Calculated properties

Formula  Space group  Case  Functional  Remark  Result
dissociative (e,2e) ionization of gas-phase Ru(CO)₄(PH₃) to PH₃⁺ and neutral Ru(CO)₄  -  -  ωB97M-V//ωB97X-D3(BJ)  not checked against measurements  thermodynamic threshold (T = 0 K) 11.04 eV
gaseous [AlF3]2  -  name: aluminium trifluoride dimer  ωB97X-D3(BJ)  -  Al–Al separation 2.736 Å; minimum Al-F distance 1.635 Å
gas-phase reaction ReF3 → ReF2 + F  -  -  ωB97M(2)//PBE0-D3(BJ)  -  bond-breaking enthalpy at 298 K 444.2 kJ mol⁻¹
amorphous InGaZnO₄ quenched at 3 K/ps  -  O atom (bonded to 1 In and 4 Zn; 3.52 Å from the defect) at an O vacancy (charge 0; the missing O was bonded to 2 In and 1 Zn; nearest metals Zn at 1.6 Å, In at 1.9 Å, In at 1.9 Å, Ga at 3.3 Å and Zn at 3.6 Å)  LAK on r2SCAN geometries  such values missed their lab check; a learned potential made the glass  oxygen-17 quadrupolar coupling C_Q -2.37 MHz
reaction Ir(EtCp)(cod)* → Ir(EtCp)* + cod* on Ir(111) precovered with 5.0 O per nm²  -  1.61 nm² cell, cod: 1,5-cyclooctadiene  harmonic transition-state theory on r2SCAN+rVV10//rev-vdW-DF2  the same calculation in rev-vdW-DF2 missed its lab check on clean surfaces' barriers; the barrier may be too high, as the path starts above the reactants' lowest state; any barrier to entering the layer is left out; DFT didn't follow the whole path; may be too fast, as any rise to the separated fragments isn't counted  log10 of the reactive sticking coefficient at 300 °C, neglecting site blocking by the layer -2.7
initially bare anatase TiO2(101), after replacing 5.2 O per nm² by S  -  reaction O(surface) + 1/2 S2(g) → S(surface) + 1/2 O2(g), 1.16 nm² cell  HSE06//r2SCAN+rVV10  not checked against measurements  mean energy of reaction for building up this coverage from zero 1.93 eV
Ir_5/ML-MoTe₂ (ML = monolayer)  -  lowest-energy structure found, unreacted with the surface  rev-vdW-DF2  the same calculation in r2SCAN+rVV10 missed its lab check; rests on an intact structure that is metastable against reacting with the surface  adatom detachment energy (one atom, final state an isolated adatom) 1.93 eV; binding energy relative to separate adsorbed clusters of 3 and 2 atoms (positive if bound) 3.54 eV
the reaction Nb(CH3O)5(g) + 2 SiH4(g) → NbSi2(s) + 5 CO(g) + 23/2 H2(g)  -  -  ωB97M(2) with measured sublimation enthalpies and rev-vdW-DF2's formation energy of the solid  the same calculation in ωB97M-V missed its lab check  ΔHr at 298 K 5.78 eV
ceria (CeO2)  Fm-3m  interstitial H  r2SCAN with HSE06 band edges + a polaron self-interaction correction  r2SCAN misplaces the host's 4f levels; a charge may not be stable; the host's gap may be too narrow; not checked against measurements  transition level ε(+/0) measured from the VBM 3.11 eV; transition level ε(+/0) measured down from the CBM 0.51 eV
Ag in place of one Co atom in the top plane of the ferromagnetic Co(0001) surface  -  -  BEEF-vdW on rescaled rev-vdW-DF2 geometries  the same calculation in rev-vdW-DF2 missed its lab check on pure metals  substitution energy of Ag for Co relative to solid Ag and ferromagnetic bulk Co 0.41 eV; segregation energy relative to the equivalent site 4.0 Å below the surface (negative if this site is favored) -1.29 eV
hydroxylated (101) face of α-cristobalite SiO₂ with 4.9 OH nm⁻² present as single silanols  -  band of the torsion of OH bonded to Mo (one mode per cell) at the reacting site after the step O-MoCl4* + H2O → O-MoCl3(OH)* + HCl (earlier: MoCl5 binds at O-H and loses Cl as HCl), 1.6 nm² surface cell  rev-vdW-DF2  not checked against measurements; the product may have lower forms; less sure, as it couples to atoms that were held  IIR per cell (E ⊥ surface) 65 km/mol
tetragonal (P42/nmc) Hf₀.₅Zr₀.₅O₂:Sm with Sm at a cation-site fraction of 6.25% and compensating V_O at an O-site fraction of 1.56%  -  relaxed lattice parameters and positions (zero stress), one Hf₁₅Zr₁₅Sm₂O₆₃ SQS, no configurational averaging  LDA  not checked against measurements; the tetragonal cell is distorted, and is tetragonal only on average  min(apc, bpc, cpc) 5.044 Å; intermediate pseudocubic lattice parameter 5.062 Å; length of the longest pseudocubic cell edge 5.092 Å